{"formula": "Li6NBr3", "sg": "#225", "xc": "DFT-HSE06", "calculated direct band gap [eV]": 3.51, "calculated electronic band gap Eg with SOC included [eV]": 3.37}
{"formula": "PuF3", "sg": "#194", "xc": "DFT-HSE06", "calculated direct band gap [eV]": 3.74}
{"formula": "C16H11NOS2", "sg": "#2", "xc": "DFT-HSE06", "calculated direct band gap [eV]": 3.33, "calculated electronic band gap Eg with SOC included [eV]": 3.33}
{"formula": "Ba2CrNbS6", "sg": "#12", "xc": "DFT-HSE06", "calculated direct band gap [eV]": 1.29}
{"formula": "CsTlSnBr6", "sg": "P312", "xc": "DFT-HSE06", "calculated direct band gap [eV]": 2.75, "calculated electronic band gap Eg with SOC included [eV]": 2.51, "calculated Eg^dir (with SOC) [eV]": 2.69}
{"formula": "AgIrS2", "sg": "#166", "xc": "DFT-HSE06", "calculated direct band gap [eV]": 2.14, "calculated electronic band gap Eg with SOC included [eV]": 1.85, "calculated Eg^dir (with SOC) [eV]": 2.13}
{"formula": "Ba3SeS2", "sg": "P-3m1", "xc": "DFT-HSE06", "calculated direct band gap [eV]": 3.12, "calculated electronic band gap Eg with SOC included [eV]": 2.84}
{"formula": "AgBiFe2O6(O2)", "sg": "#1", "xc": "r2SCAN+U", "calculated direct band gap [eV]": 0.34, "calculated electronic band gap Eg with SOC included [eV]": 0.25}